DFT results

With r2SCAN, we obtain for a neutral Au vacancy in MgYAu2 (P4/mmm) (32-atom cell) a density of states within about 0.4 eV of the Fermi level of 0.470 states/eV per atom. Calculations on a V_Pb⁰ center (next to 1 S and 5 Se) in Pb₇S₂Se₃Te₂ (P1̄) (supercell size: 28 atoms, reference: pure elements) with HSE06 (remark: doubtful: it includes the strain energy of another functional's geometry) yield a formation energy of 2.51 eV. Calculations on a P_Te center (site 1 of 4) in Cd₃STe₂ (P1) (substituted fraction x = 1/8) with r2SCAN yield a substitution energy of 1.59 eV. Calculations on Ge substituting for N (next to 3 Ca, 2 Hf and 1 Zr) in Ca3HfZr2N6 (C2/m) (1 in 18) with mBEEF (remark: doubtful: it includes the strain energy of another functional's geometry) yield a substitution energy of 6.36 eV. Calculations on a V_Ru⁰ center (next to 2 Al and 6 Ti) in Al₂RhRu₃Ti₂ (Pmm2) (32-atom supercell) with PBEsol yield a density of states within about 0.4 eV of the Fermi level of 0.416 states/eV per atom. Calculations on a Sᵢ⁰ center in ordered Hf₀.₅Zr₀.₅S₂ (C2/c) (supercell size: 36 atoms, reference: pure elements) with rVV10 yield a formation energy of 1.15 eV. Calculations on GaSeZr (P4/nmm) with r2SCAN+SOC yield a density of states within about 0.4 eV of the Fermi level of 0.465 states/eV per atom. Calculations on a (0001)-oriented AsFe₃ surface (P6₃/mmc) (film 10.5 angstroms in thickness) with HSE03 yield a work function of 4.40 eV.